Computed values

Compound & Symmetry & Theory & Hole mass (harmonic mean over directions) [m_e] & Shear modulus (Hill average) [GPa] & Young's modulus (Hill average) [GPa] & Elastic constant C11 [GPa] & Elastic constant C12 [GPa] \\
\hline
trigonal RhKTe$_2$ & P$\bar{3}$m1, #164 & GGA-PBEsol & 0.594 & 25.44 & 64.45 & 97.11 & 34.18 \\